Calculated properties

Compound  System  Functional  Remark  Reaction enthalpy at 298 K [eV]
reaction Cu(hfac)(vtms)(g) + 3/2 (CH3)3CNH2(g) → Cu(s) + 1/2 Hhfac(g) + vtms(g) + 3/2 CH3C(CH2)CH3(g) + 3/2 HCN(g) + CO(g) + 3 HF(g)  Hhfac: hexafluoroacetylacetone (enol), hfac: hexafluoroacetylacetonate, vtms: vinyltrimethylsilane, SiC5H12  ωB97M(2) with measured sublimation enthalpies  the same calculation in ωB97M-V missed its lab check  2.93
reaction NiCp(NO)(g) + 22/5 O2(g) → Ni(s) + 4 CO2(g) + CO(g) + 17/10 H2(g) + 1/2 N2(g) + 4/5 H2O(g)  -  CCSD(T) with measured sublimation enthalpies  -  -20.86
the reaction Ir(hfac)(CO)2(g) + (CH3)2NNH2(g) → Ir(s) + 2 CF3CHO(g) + CH3NCH2(g) + HCN(g) + 2 CO(g) + 1/2 H2(g)  hfac: hexafluoroacetylacetonate  ωB97M-V with measured sublimation enthalpies  this method missed its lab check  2.57